Relaxed structures from a DFT study of (CH3)3CNH2 adsorbed on Rh(111) precovered with 1.3 hfac per nm²

They can include metastable forms and reference structures, such as a clean host or a free molecule. Learned potentials proposed many of the starting structures, and made any amorphous part.

A slab (C14F12H13NO4Rh100), relaxed in rev-vdW-DF2 with the first 50 atoms held:
144
Lattice="13.4753 0 0 -6.7377 11.67 0 0 0 25" pbc="T T F"
Rh 0 1.556 6
Rh 2.695 1.556 6
Rh 5.39 1.556 6
Rh 8.085 1.556 6
Rh 10.78 1.556 6
Rh -1.347 3.89 6
Rh 1.348 3.89 6
Rh 4.043 3.89 6
Rh 6.738 3.89 6
Rh 9.433 3.89 6
Rh -2.695 6.224 6
Rh 0 6.224 6
Rh 2.695 6.224 6
Rh 5.39 6.224 6
Rh 8.085 6.224 6
Rh -4.043 8.558 6
Rh -1.347 8.558 6
Rh 1.348 8.558 6
Rh 4.043 8.558 6
Rh 6.738 8.558 6
Rh -5.39 10.892 6
Rh -2.695 10.892 6
Rh 0 10.892 6
Rh 2.695 10.892 6
Rh 5.39 10.892 6
Rh 1.348 0.778 8.2
Rh 4.043 0.778 8.2
Rh 6.738 0.778 8.2
Rh 9.433 0.778 8.2
Rh 12.128 0.778 8.2
Rh 0 3.112 8.2
Rh 2.695 3.112 8.2
Rh 5.39 3.112 8.2
Rh 8.085 3.112 8.2
Rh 10.78 3.112 8.2
Rh -1.347 5.446 8.2
Rh 1.348 5.446 8.2
Rh 4.043 5.446 8.2
Rh 6.738 5.446 8.2
Rh 9.433 5.446 8.2
Rh -2.695 7.78 8.2
Rh 0 7.78 8.2
Rh 2.695 7.78 8.2
Rh 5.39 7.78 8.2
Rh 8.085 7.78 8.2
Rh -4.043 10.114 8.2
Rh -1.347 10.114 8.2
Rh 1.348 10.114 8.2
Rh 4.043 10.114 8.2
Rh 6.738 10.114 8.2
Rh 1.347 2.33 10.345
Rh 2.696 4.672 10.345
Rh 5.398 4.668 10.349
Rh -1.354 6.994 10.348
Rh 1.343 7.006 10.349
Rh -2.701 9.331 10.342
Rh 2.694 9.341 10.349
Rh -4.048 11.663 10.35
Rh 5.391 0.002 10.351
Rh 8.093 0.009 10.372
Rh -1.337 2.319 10.388
Rh 4.019 2.32 10.396
Rh 6.751 2.332 10.381
Rh 9.428 2.336 10.417
Rh -0.009 4.666 10.35
Rh 8.088 4.673 10.371
Rh 10.757 4.65 10.374
Rh 4.056 7.01 10.354
Rh 6.763 7.001 10.422
Rh 9.43 6.995 10.363
Rh -0.03 9.326 10.392
Rh 5.402 9.34 10.375
Rh 8.08 9.31 10.399
Rh 4.066 11.656 10.387
Rh 6.737 11.66 10.362
Rh 5.366 1.574 12.526
Rh 10.794 1.557 12.52
Rh -1.344 3.911 12.52
Rh 4.031 3.918 12.516
Rh 6.703 3.896 12.507
Rh 1.355 3.951 12.508
Rh -2.65 6.207 12.549
Rh 0.025 6.23 12.512
Rh 2.702 6.24 12.518
Rh 5.367 6.22 12.522
Rh -4.019 8.635 12.534
Rh 1.339 8.554 12.512
Rh 4.008 8.555 12.515
Rh -5.36 10.902 12.547
Rh -2.672 10.937 12.498
Rh 0.003 10.889 12.525
Rh 2.697 10.883 12.51
Rh 0.002 1.648 12.554
Rh 2.671 1.588 12.596
Rh 9.427 3.895 12.6
Rh -1.363 8.564 12.593
Rh 6.736 8.569 12.571
Rh 8.056 1.522 12.682
Rh 8.101 6.233 12.758
Rh 5.4 10.916 12.779
O 1.276 1.314 14.248
O -2.732 8.306 14.246
C -2.959 6.942 14.459
C -5.667 11.615 14.467
O 9.043 4.222 14.608
O 6.449 8.878 14.563
H -0.171 10.798 14.643
C 9.055 6.686 14.653
C 6.353 11.328 14.675
H 5.468 1.406 14.825
N 8.19 1.483 14.832
C 8.436 5.399 14.771
C 5.789 10.009 14.76
H 9.139 1.107 14.964
H 8.269 2.493 15.053
H 8.507 7.523 15.103
H 12.543 0.463 15.18
F 6.303 4.412 15.262
F -3.427 11.365 15.317
F -0.757 6.854 15.412
F 3.811 8.792 15.387
H 1.449 10.512 15.38
C 0.469 10.979 15.543
C -2.04 6.443 15.585
C -4.742 11.155 15.604
F -2.025 5.1 15.705
C 7.238 5.299 15.72
C 4.618 9.823 15.729
C 7.3 0.799 15.85
C 5.91 1.421 15.846
F 3.833 10.938 15.831
F 6.61 6.46 15.944
F -4.884 9.854 15.916
H 5.918 2.456 16.201
H -0.042 10.45 16.362
H 5.24 0.834 16.489
F 1.731 0.199 16.733
F -2.454 6.95 16.78
F 7.66 4.816 16.922
F 5.09 9.566 16.97
C 7.959 1.014 17.224
H 8.946 0.532 17.274
H 8.077 2.087 17.435
H 7.328 0.58 18.012

A slab (C14F12H13NO4Rh100), relaxed in rev-vdW-DF2 with the first 50 atoms held:
144
Lattice="13.4753 0 0 -6.7377 11.67 0 0 0 25" pbc="T T F"
Rh 0 1.556 6
Rh 2.695 1.556 6
Rh 5.39 1.556 6
Rh 8.085 1.556 6
Rh 10.78 1.556 6
Rh -1.347 3.89 6
Rh 1.348 3.89 6
Rh 4.043 3.89 6
Rh 6.738 3.89 6
Rh 9.433 3.89 6
Rh -2.695 6.224 6
Rh 0 6.224 6
Rh 2.695 6.224 6
Rh 5.39 6.224 6
Rh 8.085 6.224 6
Rh -4.043 8.558 6
Rh -1.347 8.558 6
Rh 1.348 8.558 6
Rh 4.043 8.558 6
Rh 6.738 8.558 6
Rh -5.39 10.892 6
Rh -2.695 10.892 6
Rh 0 10.892 6
Rh 2.695 10.892 6
Rh 5.39 10.892 6
Rh 1.348 0.778 8.2
Rh 4.043 0.778 8.2
Rh 6.738 0.778 8.2
Rh 9.433 0.778 8.2
Rh 12.128 0.778 8.2
Rh 0 3.112 8.2
Rh 2.695 3.112 8.2
Rh 5.39 3.112 8.2
Rh 8.085 3.112 8.2
Rh 10.78 3.112 8.2
Rh -1.347 5.446 8.2
Rh 1.348 5.446 8.2
Rh 4.043 5.446 8.2
Rh 6.738 5.446 8.2
Rh 9.433 5.446 8.2
Rh -2.695 7.78 8.2
Rh 0 7.78 8.2
Rh 2.695 7.78 8.2
Rh 5.39 7.78 8.2
Rh 8.085 7.78 8.2
Rh -4.043 10.114 8.2
Rh -1.347 10.114 8.2
Rh 1.348 10.114 8.2
Rh 4.043 10.114 8.2
Rh 6.738 10.114 8.2
Rh 10.782 0.005 10.336
Rh 2.696 9.333 10.341
Rh 0.005 0 10.359
Rh 8.081 0.017 10.364
Rh -1.34 2.337 10.35
Rh 1.366 2.321 10.376
Rh 4.032 2.328 10.388
Rh 6.746 2.332 10.376
Rh 9.448 2.32 10.411
Rh -2.693 4.665 10.352
Rh 0.009 4.662 10.357
Rh 2.702 4.666 10.354
Rh 5.39 4.677 10.376
Rh 8.086 4.666 10.354
Rh -1.345 7 10.352
Rh 1.359 6.993 10.365
Rh 4.051 6.998 10.357
Rh 6.724 7.005 10.38
Rh 9.42 7.009 10.355
Rh -2.706 9.335 10.354
Rh 0.022 9.324 10.393
Rh 5.385 9.339 10.417
Rh 8.054 9.35 10.438
Rh -4.057 11.662 10.373
Rh -1.354 11.668 10.352
Rh 5.388 1.556 12.523
Rh -1.355 3.925 12.518
Rh 1.343 3.907 12.527
Rh 4.041 3.879 12.513
Rh 6.742 3.891 12.516
Rh 9.442 3.904 12.516
Rh -2.7 6.231 12.525
Rh -0.022 6.22 12.519
Rh 8.111 6.209 12.517
Rh -4.041 8.545 12.527
Rh -1.352 8.544 12.519
Rh 4.001 8.62 12.512
Rh -2.684 10.866 12.506
Rh -0.022 10.889 12.518
Rh 2.646 10.915 12.48
Rh 5.323 10.896 12.524
Rh -0.008 1.615 12.565
Rh 2.692 1.562 12.6
Rh 10.794 1.552 12.572
Rh 2.667 6.2 12.6
Rh 1.353 8.567 12.581
Rh 6.697 8.553 12.605
Rh 8.064 1.56 12.678
Rh 5.388 6.182 12.713
Rh -5.404 10.907 12.751
O 11.706 0.448 14.256
O 2.919 8.301 14.299
C -0.477 0.945 14.472
C 3.055 6.956 14.525
O 5.985 8.279 14.547
O 2.585 1.12 14.587
C 4.405 6.357 14.661
C 5.711 6.988 14.707
C -6.239 11.49 14.663
H 5.565 1.204 14.801
N 8.295 1.663 14.816
H 0.284 10.834 14.774
C -4.814 11.653 14.758
H 9.274 1.374 14.961
H 8.281 2.678 14.993
H 4.371 5.375 15.142
H 6.812 10.592 15.131
F 8.014 6.564 15.291
F -2.755 10.553 15.333
F -1.544 2.869 15.435
F 0.818 6.903 15.412
C -0.533 1.972 15.613
C 6.729 6.301 15.635
C 2.089 6.488 15.624
F 6.6 4.941 15.682
F -4.603 9.443 15.713
C -4.067 10.68 15.682
H 1.827 10.79 15.677
C 0.788 11.156 15.711
C 6.016 1.501 15.773
F 0.605 2.665 15.771
F 2.072 5.141 15.754
C 7.45 0.998 15.883
H 5.958 2.595 15.862
H 0.268 10.651 16.538
H 5.391 1.053 16.558
F 12.684 1.336 16.793
F 2.473 7.002 16.826
F 6.559 6.753 16.9
F -4.083 11.165 16.95
C 8.057 1.407 17.234
H 9.1 1.063 17.32
H 8.036 2.5 17.361
H 7.482 0.959 18.057

A slab (C14F12H13NO4Rh100), relaxed in rev-vdW-DF2 with the first 50 atoms held:
144
Lattice="13.4753 0 0 -6.7377 11.67 0 0 0 25" pbc="T T F"
Rh 0 1.556 6
Rh 2.695 1.556 6
Rh 5.39 1.556 6
Rh 8.085 1.556 6
Rh 10.78 1.556 6
Rh -1.347 3.89 6
Rh 1.348 3.89 6
Rh 4.043 3.89 6
Rh 6.738 3.89 6
Rh 9.433 3.89 6
Rh -2.695 6.224 6
Rh 0 6.224 6
Rh 2.695 6.224 6
Rh 5.39 6.224 6
Rh 8.085 6.224 6
Rh -4.043 8.558 6
Rh -1.347 8.558 6
Rh 1.348 8.558 6
Rh 4.043 8.558 6
Rh 6.738 8.558 6
Rh -5.39 10.892 6
Rh -2.695 10.892 6
Rh 0 10.892 6
Rh 2.695 10.892 6
Rh 5.39 10.892 6
Rh 1.348 0.778 8.2
Rh 4.043 0.778 8.2
Rh 6.738 0.778 8.2
Rh 9.433 0.778 8.2
Rh 12.128 0.778 8.2
Rh 0 3.112 8.2
Rh 2.695 3.112 8.2
Rh 5.39 3.112 8.2
Rh 8.085 3.112 8.2
Rh 10.78 3.112 8.2
Rh -1.347 5.446 8.2
Rh 1.348 5.446 8.2
Rh 4.043 5.446 8.2
Rh 6.738 5.446 8.2
Rh 9.433 5.446 8.2
Rh -2.695 7.78 8.2
Rh 0 7.78 8.2
Rh 2.695 7.78 8.2
Rh 5.39 7.78 8.2
Rh 8.085 7.78 8.2
Rh -4.043 10.114 8.2
Rh -1.347 10.114 8.2
Rh 1.348 10.114 8.2
Rh 4.043 10.114 8.2
Rh 6.738 10.114 8.2
Rh -0.007 4.662 10.346
Rh -1.352 6.994 10.349
Rh 4.051 7.003 10.348
Rh -2.697 9.337 10.345
Rh 2.692 0.008 10.371
Rh 5.393 0.005 10.35
Rh 1.35 2.326 10.361
Rh 4.016 2.324 10.392
Rh 6.738 2.338 10.356
Rh 12.129 2.324 10.352
Rh 9.434 2.35 10.382
Rh 10.789 4.642 10.411
Rh 2.677 4.656 10.385
Rh 5.386 4.664 10.355
Rh 8.095 4.674 10.373
Rh 1.346 7.008 10.355
Rh 6.768 6.986 10.393
Rh 9.435 6.994 10.362
Rh -5.374 9.336 10.411
Rh -0.027 9.324 10.389
Rh 2.693 9.35 10.378
Rh 5.403 9.331 10.354
Rh -6.717 11.657 10.367
Rh 1.36 11.666 10.367
Rh 4.04 11.668 10.372
Rh 10.771 1.55 12.503
Rh 5.395 1.576 12.516
Rh 8.069 1.558 12.526
Rh 4.04 3.911 12.525
Rh 6.708 3.89 12.514
Rh 1.355 3.973 12.542
Rh 5.38 6.236 12.529
Rh 0.028 6.272 12.507
Rh 2.72 6.254 12.524
Rh -4.037 8.627 12.537
Rh 1.346 8.56 12.518
Rh 4.047 8.553 12.517
Rh 6.723 8.551 12.526
Rh -2.663 10.939 12.497
Rh -0.002 10.906 12.512
Rh 5.385 10.882 12.51
Rh -0.04 1.535 12.555
Rh -1.307 3.898 12.584
Rh 9.447 3.886 12.585
Rh -2.654 6.22 12.551
Rh -1.37 8.574 12.591
Rh -5.412 10.902 12.588
Rh 2.695 10.896 12.677
Rh 2.68 1.579 12.757
Rh 8.097 6.233 12.764
O -2.788 8.298 14.243
O 0.102 3.627 14.251
C 0.304 2.261 14.464
C -2.988 6.933 14.47
O 9.128 4.185 14.575
O -5.06 11.19 14.576
H 7.68 1.179 14.707
C 1.76 1.971 14.671
C 9.031 6.637 14.673
C 2.33 0.657 14.761
C 8.468 5.317 14.761
H 0.186 10.448 14.809
N 2.927 10.913 14.822
H 3.247 9.953 15.011
H 3.754 11.509 14.968
H 2.312 2.779 15.169
H 8.473 7.443 15.166
F 11.566 2.216 15.405
F 6.513 4.054 15.354
F -0.756 6.805 15.359
F -2.451 11.076 15.35
C -0.63 1.79 15.588
C -2.056 6.48 15.605
F 12.792 0.439 15.717
C 3.543 0.489 15.686
C 8.208 1.055 15.682
F 4.368 1.566 15.7
H 9.054 1.756 15.713
C 7.264 5.135 15.697
F 6.442 6.21 15.739
F -2.111 5.161 15.845
H 1.044 9.264 15.831
C 0.725 10.318 15.771
C 1.903 11.277 15.876
H 7.485 1.346 16.458
H 0 10.507 16.575
F -0.221 2.284 16.785
F -2.399 7.119 16.76
F 3.118 0.296 16.959
F 7.708 4.917 16.96
C 2.597 11.119 17.239
H 10.204 0.118 17.32
H 2.935 10.082 17.392
H 1.897 11.37 18.047
